First-principles data

Compound, Space group, System, Method, Remark, Result
reduced-density amorphous InGaZnO4 (ρ = 5.53 g cm⁻³), -, "In atom (bonded to 6 O; 3.51 Å from the defect) at an O vacancy holding one H (charge -1; as H on metal; the missing O was bonded to 2 In and 1 Zn; nearest metals In at 2.0 Å, In at 2.1 Å, Zn at 2.7 Å, Zn at 3.5 Å and In at 3.6 Å)", r2SCAN, "such values missed their lab check, which had only other elements; a learned potential made the glass; it may ionize in a larger cell; metals trap two of the electrons, and in HSE06 such forms are almost never as stable as charge +1", indium-115 quadrupolar coupling C_Q -154 MHz; electric field gradient asymmetry parameter 0.54
a shorted capacitor of wurtzite AlN (0001) between Mo(111) electrodes, -, "8 cation planes thick, bcc Mo strained to fit the film, abrupt single-domain model", HSE06 band edges on the r²SCAN+rVV10 line-up, this method missed its lab check; an electrode reconstructed, conduction-band offset from the electrode Fermi level (P away from the interface) 2.92 eV; electron barrier height for polarization directed toward the interface 2.89 eV; depth of the valence-band maximum below the electrode Fermi level (P away from the interface) 2.75 eV; Schottky barrier for holes Φ_Bp (P toward the contact) 2.78 eV
ZrO2 in the amorphous state, -, "reaction Zr-O + H2O → Zr-OH + H-O of one molecule with one Zr-O bond, at one 2.05 Å bond picked as typical, with the attacked Zr bonded to 6 O, and the leaving O to 3 Zr at angles of 99° and 125° to the bond", rev-vdW-DF2 on r²SCAN+rVV10 geometries, not checked against measurements; a learned potential made the glass; other bonds change too; the search is unsure in glasses with a metal, insertion energy of the intact molecule from the gas phase to a site beside the bond in the empty glass 1.03 eV
the reaction Ti(NH)F2* + H* → Ti(NH)F* + HF* on N/Ti-terminated TiN(100), -, -, harmonic transition-state theory on r²SCAN+rVV10//rev-vdW-DF2, the same calculation in rev-vdW-DF2 missed its lab check on barriers; freeing the products takes more than this barrier; a reactant or product has no intact minimum, "log10 k_fwd (s⁻¹ per site, unit coverages) at 200 °C -9.4; log10 k_fwd (s⁻¹ per site, unit coverages) at 300 °C -5.5; log10 k_fwd (s⁻¹ per site, unit coverages) at 400 °C -2.8"
"hydroxylated (10-10)-oriented wurtzite ZnO surface with 3.0 × 10¹⁴ terminal OH, 3.0 × 10¹⁴ bridging OH and 3.0 × 10¹⁴ H2O per cm²", -, "band of the Zn-O stretch of OH2 bonded to Zn (mixed with the skeletal bend at Zn bonded to four O; 4 modes per cell), 1.3 nm² cell", PBEsol, such values missed their lab check in r2SCAN+rVV10, harmonic band position averaged over modes with intensities as weights 395 cm^-1
polar orthorhombic (Pca21) ZrO2 with Te on 6.25% of the cation sites, -, "stress-free, one quasi-random Zr30Te2O64 cell, single domain, axis 1 the long one and 3 along the polarization as counted from fluorite", PBEsol, not checked against measurements, elastic stiffness constant C44 81 GPa; elastic stiffness constant C55 84 GPa; elastic stiffness constant C66 113 GPa
amorphous In-Ga-Zn-O (In:Ga:Zn = 4:1:1), -, "O atom (bonded to 3 In and 1 Ga; 3.60 Å from the defect) at an O vacancy (charge +2; the missing O was bonded to 3 In and 1 Zn; nearest metals Zn at 2.1 Å, In at 2.4 Å, In at 2.7 Å, In at 2.8 Å and Ga at 3.2 Å)", r2SCAN, such values missed their lab check; a learned potential made the glass; includes a lasting rearrangement of the glass, ¹⁷O quadrupolar coupling constant C_Q 2.76 MHz; electric field gradient asymmetry parameter 0.85
Si, Fd-3m, "cleavage through a sheet of Ge on Si sites in the (110) plane, 1.19 Ge per nm² or 1 per 4 primitive cells of the plane, neutral cell, cut between atomic planes 1.92 Å apart", r2SCAN, on a k-mesh that may miss the band edges, calculated E_g (rigid opening δ = 2.2 Å) 0.00 eV
"single Bi atom on freestanding graphene with a H-terminated four-atom hole (one C and its three neighbours), one H on each of 6 rim atoms", -, -, HSE06+rVV10 on r²SCAN+rVV10 geometries, not checked against measurements, "ΔE‡ for passage through the sheet, relative to the landing site 1.32 eV; ΔE‡ for passage through the sheet from the most stable site 1.38 eV"
the aqueous oxidation of the Si-H bond of Si(AsH2)(SiH3)(OH)-H (a cluster model of silicon with arsenic) by H2O2, -, "3 further explicit waters, etchant at 1 mol/L, multistep oxidation", ωB97M-V/SMD//B3LYP-D4, "this method missed its lab check; in ωB97M-V/SMD it lies below a neighboring minimum, so is no barrier from that side", "Gibbs energy of activation for TS1 measured from the separated reactants (Si-O formation and H transfer, 25 °C) 68.4 kJ mol⁻¹"
HCHO on the 0.25 ML hcp-O (2×2) precovered Ru(0001) surface, -, "coverage 0.99 per nm², intact", r²SCAN+rVV10, -, length of the shortest adsorbate-to-surface C-Ru bond 2.13 Å; length of the shortest adsorbate-to-surface O-Ru bond 2.10 Å; largest change in C–O bond distance upon adsorption 0.213 Å; largest change in C–H bond distance upon adsorption -0.016 Å
"layered La-doped Pca2₁ ZrO2, La on 6.25% of cation sites filling adjacent cation planes ⊥ b in turn, with compensating vacancies on 1.56% of O sites", -, "stress-free, Zr30La2O63 cell", PBEsol, not checked against measurements, direction-averaged optical permittivity 5.46
SiH4 on beta-Si3N4 (0001) having 6.0 OH/nm² plus 6.0 NH/nm², -, "coverage 0.67 per nm², intact", HSE06-D3//r²SCAN+rVV10, "not checked against measurements; the surface is metastable, as it has a lower form", adsorbate binding energy E_b (more negative = stronger binding) -0.33 eV
amorphous In-Ga-Zn-O (In:Ga:Zn = 1:1:4), -, "O atom (bonded to 4 Zn at 1.93 to 2.04 Å), defect-free, quenched sample 4", r²SCAN with semicore states, "such values missed their lab check; a learned potential made the glass; the sign means little, as η is near 1", ¹⁷O quadrupolar coupling constant C_Q 2.05 MHz
hydroxylated (-111) face of monoclinic-phase HfO2 bearing 2.3 terminal and 2.3 bridging OH groups per square nanometer, -, "surface Hf atom (bonded to 6 O, and to N of the adsorbate; 1.9 Å below the adsorbate-free surface's top heavy atom) beside the adsorbed product of the step OH* + aniline → NHPh* + H2O, coverage 0.76 per nm²", r²SCAN+rVV10, the product may have lower forms, shortest Hf–O bond 2.07 Å; maximum bond distance r_max(Hf–O) 2.32 Å; hafnium–nitrogen bond distance to the adsorbate 2.14 Å
"the aqueous conversion of [Ni(C2H7NO)(H2O)4]²⁺ (octahedral, triplet, ligand bound by 1 alcohol OH and 1 amine N, protonated at coordinated alcohol O) to [Ni(C2H7NO)(H2O)5]²⁺ (octahedral, triplet, ligand bound by 1 amine N, protonated at alcohol O)", -, "balanced by liquid water; ligand, in any protonation state: ethanolamine", ωB97M-V/SMD//B3LYP-D4 with 12 explicit outer waters and a learned potential's vibrations, not checked against measurements; unsure by about 10 kJ/mol, ΔG° at 25 °C 23.0 kJ mol⁻¹
"Ge-doped polar orthorhombic (Pca2_1) ZrO2 with Ge on 6.25% of cation sites, the dopants filling adjacent cation planes normal to the polar phase's c axis in turn", -, "stress-free, Zr30Ge2O64 cell, uniform polarization reversal with the polar and spacer layers swapping roles", LDA, not checked against measurements, "transition-state energy for polarization switching, relative to the initial polar state 9.0 meV per formula unit; energy offset of the reversed-polarization state from the starting state, without dopant migration -13.9 meV per formula unit; spontaneous polarisation along c, taken as half the switched charge 48.2 μC/cm2"
gaseous CCl3Br, -, name: bromotrichloromethane, ωB97M-V//ωB97X-D3(BJ), not checked against measurements; spin-contaminated, first VDE of the corresponding monoanion 2.95 eV
hafnium zirconate (HfZrO4), P-1, "zirconium-site phosphorus, an ordered alloy", DD-RSH-CAM, -, d_NN(P–O) at q = +1 1.52 Å; off-center displacement of P (charge state +1) 0.68 Å; d_NN(P–O) at q = -1 1.62 Å; off-center displacement of P (charge state -1) 0.62 Å
clean (0001)-oriented α-Al2O3 surface, -, "surface Al atom (bonded to 5 O; 1.5 Å below the adsorbate-free surface's top heavy atom) beside reacted SiMe2(NMe2)2 (split into C4H12NSi (on Al and O) and C2H6N (on Al)), coverage 0.73 per nm²", r²SCAN+rVV10, other products may be lower, shortest Al–O bond 1.81 Å; maximum bond distance r_max(Al–O) 1.88 Å
gaseous IrMeF3, -, name: trifluoro(methyl)iridium, PBE0-D3(BJ)//ωB97X-D3(BJ), not checked against measurements, first VDE of the corresponding monoanion 3.99 eV
lithium interstitial in amorphous WO3, -, Fermi level at mid-gap, DD-PBE0 on r²SCAN geometries, not checked against measurements; a learned potential made the glass, q of the most stable charge state 1 e
the gas-phase dissociative electron attachment e⁻ + CHFI2 → CHI2 + F⁻, -, -, r²SCAN-D4//ωB97X-D3(BJ), not checked against measurements, thermochemical onset at 0 K 1.03 eV
"aqueous conversion of [Cu(C4H3O6)(H2O)3]⁻ (square pyramidal, doublet, ligand bound by 1 alcohol O and 1 carboxyl O, protonated at alcohol O) to [Cu(C4H4O6)(OH)(H2O)]⁻ (square pyramidal, doublet, ligand bound by 1 alcohol OH and 2 carboxyl O, protonated at alcohol O and coordinated alcohol O)", -, "balanced by liquid water; ligand, in any protonation state: L-tartrate", LC-ωPBE-D3(BJ)/SMD//B3LYP-D4 with no outer waters, not checked against measurements, ΔG° at 25 °C -5.8 kJ mol⁻¹